Simulation summary

| Formula | Symmetry | System | Method | Remark | Result |
|---|---|---|---|---|---|
| BeWB | P-6m2 | - | r²SCAN | - | volume 9.2 Å³/atom |
| IrNi3O5 | Pmn2_1 | - | r2SCAN+U | - | largest atomic moment 1.67 μB; lead of parallel spins over the best other order -95 meV per magnetic atom |
| NiCoSnO5 | Cc | - | r2SCAN+U+rVV10 | - | net moment 0.38 μB/atom |
| (110)-oriented Fe4Sr3O9 surface | Im-3 | - | r2SCAN+U | may be polar | surface energy 1.04 J/m2 |
| ZnIn2P2Te | Pmn21 | - | r2SCAN+rVV10 | - | bulk modulus 64 GPa |
| perovskite CrCaO3 | - | - | r2SCAN+U | - | net moment 0.00 μB/atom |
| Os2Si | Cmcm | - | r²SCAN | - | volume 13.2 Å³/atom |
| Cu2AgPO4 | P-1 | - | r2SCAN+rVV10 | - | energy of formation -1.34 eV/atom |
| (001)-oriented W3Al2N6 surface | Cmcm | - | r²SCAN | - | work function 4.09 eV |
| Ni11Ir | P-3m1 | - | r²SCAN | - | density 10.60 g/cm³; energy above competing phases 10 meV/atom; cohesive energy 4.85 eV/atom; states at Fermi level 1.18 per eV per atom |
| Mn4GeSe2 | C2/m | - | r²SCAN | - | largest atomic moment 4.06 μB; magnetisation 0.00 T; lead of parallel spins over the best other order -313 meV per magnetic atom |
| Zn2OS | P4_12_12 | - | r2SCAN+rVV10 | - | energy of formation -1.22 eV/atom |
| Cr2LaAs3 | P6_3/mmc | - | r2SCAN+rVV10 | - | largest atomic moment 3.00 μB; magnetisation 0.00 T; size of the spin polarisation at Fermi level 0.00 %; lead of parallel spins over the best other order -116.8 meV per magnetic atom |
| CrVO5P | C2/c | - | r²SCAN | - | bulk modulus 173 GPa |
| PdCuO2 | Cmme | element: Cu | PBEsol+U+V (U and V by linear response) | - | largest moment of an atom by PBEsol+U+V 0.70 μB |
| Ta2NiN4 | P2/c | spin-restricted | r²SCAN | - | energy of formation -0.88 eV/atom |